DFT results

| compound | symmetry | system | functional | calculated direct gap Eg,dir [eV] |
|---|---|---|---|---|
| monoclinic ordered W0.5Mo0.5S0.5Te1.5 | C2/m | free-standing 2D crystal, 1 layer | rVV10 | 1.131 |
| trigonal Ga2NP | P3m1 | (11-20) facet, 3.5 Å film | r2SCAN | 2.603 |